DFT results

1. bare TiN(100), tricarbonyl(trimethylenemethane)ruthenium adsorbed on a full inhibitor layer of imidazole (bound by imidazole → C3H3N2* + ½ H2; 3.9 per nm²), less one molecule per cell,, 1.78 nm² cell: transition-state theory on optB88-vdW//r²SCAN+rVV10 (remark: not checked against measurements; with estimated vibrations) Arrhenius activation energy E_a,des for desorption of the intact molecule, T = 250 °C 1.41 eV, log10 of the rate coefficient for molecular desorption in s⁻¹ at 150 °C 2.5, log10 of the rate coefficient for molecular desorption in s⁻¹ at 250 °C 5.7, log10 of the rate coefficient for molecular desorption in s⁻¹ at 350 °C 7.9
2. clean (0001) facet of Ru, reaction Hf(NMe2)4 → Hf(NMe2)3* + NMe2* (Hf(NMe2)4 = tetrakis(dimethylamido)hafnium) at a full inhibitor layer of octylphosphonic acid (bound by OctPO3H2 → PC8H18O3* + ½ H2; 5.7 per nm²), less one molecule per cell,, 1.57 nm² cell, gas at 10 Pa: transition-state theory on optB88-vdW//r²SCAN+rVV10 (remark: not checked against measurements; a surface atom is drawn up, over an unknown barrier; from a constrained structure, not a true saddle; the final products' energy is unknown; the reference layer relaxed to a lower form; with estimated vibrations) log10 of the net rate per site in s⁻¹ at 150 °C, ignoring competing reactions -96.3, log10 of the net rate per site in s⁻¹ at 250 °C, ignoring competing reactions -79.2, log10 of the net rate per site in s⁻¹ at 350 °C, ignoring competing reactions -67.5
3. a-HfO2 (6.7 OH/nm²), reaction O-H* + HfCp(NMe2)3 → O-Hf(C5H5)(NMe2)2* + HNMe2 (HfCp(NMe2)3 = (cyclopentadienyl)tris(dimethylamido)hafnium) at a full inhibitor layer of acetic acid (bound by AcOH + OH* → C2H3O2* + H2O; 6.7 per nm²), less one molecule per cell,, 1.19 nm² cell, gas at 10 Pa: transition-state theory on HSE06-D3(BJ)//r²SCAN+rVV10 (remark: not checked against measurements; a surface atom is drawn up, over an unknown barrier; from a constrained structure, not a true saddle; one patch of a glass that a learned potential made; other bonds change too; the inhibitors move aside, over an unknown barrier; the top may be a constrained point on the way into the layer; with estimated vibrations) log10 k_r (reverse reaction, k_r in s⁻¹) at 250 °C -5.8
4. clean (111) facet of Cu, reaction [C4H9S]* + Ta(NtBu)(NMe2)3 → NMe2* + [C4H9S]Ta(NtBu)(NMe2)2 (Ta(NtBu)(NMe2)3 = (tert-butylimido)tris(dimethylamido)tantalum) at a full inhibitor layer of butanethiol (bound by BuSH → C4H9S* + ½ H2; 6.1 per nm²), 1.48 nm² cell: rev-vdW-DF2//r²SCAN+rVV10 (remark: not checked against measurements; a surface atom is drawn up, over an unknown barrier; an inhibitor lifts off the surface, over an unknown barrier; from a constrained structure, not a true saddle) transition-state level, with the zero of energy at the separated reactants 2.43 eV, activation barrier from the adsorbed state 2.96 eV
5. methylated a-SiO2 representing SiOCH, with surface densities of 2.8 nm⁻² for Si-CH3 and 1.4 nm⁻² for OH, reaction [C7H18NO2Si]* + Ru(tmm)(CO)3 → [C7H18NO2Si]Ru(tmm)(CO)2* + CO (Ru(tmm)(CO)3 = tricarbonyl(trimethylenemethane)ruthenium) at a full inhibitor layer of (3-aminopropyl)triethoxysilane (bound by APTES + H* → SiC7H18NO2* + C2H6O; 0.7 per nm²), 1.45 nm² cell, gas at 10 Pa: transition-state theory on rev-vdW-DF2//r²SCAN+rVV10 (remark: not checked against measurements; an unconfirmed saddle; one patch of a glass that a learned potential made; the slab may have a lower form; with estimated vibrations) Arrhenius activation energy of the surface reaction starting from the adsorbed state at 250 °C 1.80 eV, base-10 logarithm of the unimolecular rate constant from the adsorbed state in s⁻¹ at 250 °C -4.3, log10 k_r (reverse reaction, k_r in s⁻¹) at 250 °C 3.9, decadic logarithm of the reaction probability per incident molecule at 250 °C -17.1
6. bare W(110), reaction LaCp3 → C15H14La* + H* (by C-H scission; LaCp3 = tris(cyclopentadienyl)lanthanum) at a full inhibitor layer of aniline (bound by aniline → C6H6N* + ½ H2; 2.7 per nm²), less one molecule per cell,, 1.48 nm² cell, gas at 10 Pa: transition-state theory on rev-vdW-DF2//r²SCAN+rVV10 (remark: not checked against measurements; with estimated vibrations) log10 of the net rate per site in s⁻¹ at 150 °C, ignoring competing reactions 4.1, log10 of the net rate per site in s⁻¹ at 250 °C, ignoring competing reactions 4.1, log10 of the net rate per site in s⁻¹ at 350 °C, ignoring competing reactions 4.1
7. native-oxide model for ruthenium consisting of a disordered RuO2 layer on Ru(0001) with 3.8 OH per square nanometre, bis(ethylcyclopentadienyl)ruthenium adsorbed on a full inhibitor layer of pyridine (bound by pyridine → pyridine*; 1.9 per nm²), less one molecule per cell,, 1.57 nm² cell, gas at 10 Pa: transition-state theory on optB88-vdW//r²SCAN+rVV10 (remark: not checked against measurements; its electronic state is in doubt; one patch of a glass that a learned potential made; with estimated vibrations) log10 θ_eq of the intact molecule at 250 °C, neglecting reactions 0.0